Simulation summary

the reaction O2* → 2 O* on Ru(10-15) precovered with 1.2 dmbd per nm² (1.69 nm² cell, dmbd: 2,3-dimethylbutadiene) was studied in optB88-vdW//rev-vdW-DF2 (remark: the same calculation in rev-vdW-DF2 missed its lab check on clean surfaces' barriers; any barrier to entering the layer is left out), where its energy of the activated complex relative to the reactant in the gas phase equals -2.95 eV.
Within optB88-vdW//rev-vdW-DF2, the reaction HCOOH* → HCO* + OH* on Rh(211) precovered with 1.7 (EtCp) per nm² (1.78 nm² cell) (remark: the same calculation in rev-vdW-DF2 missed its lab check on clean surfaces' barriers; any barrier to entering the layer is left out) is found to have an energy of the activated complex relative to the reactant in the gas phase of -0.49 eV.
MoBr4* → MoBr3* + Br* on Mo(110) precovered with 10.7 H/nm² (slab cell with a surface area of 1.12 nm²) was studied in optB88-vdW//rev-vdW-DF2 (remark: the same calculation in rev-vdW-DF2 missed its lab check on clean surfaces' barriers; any barrier to entering the layer is left out), where its energy of the activated complex relative to the reactant in the gas phase equals -4.21 eV.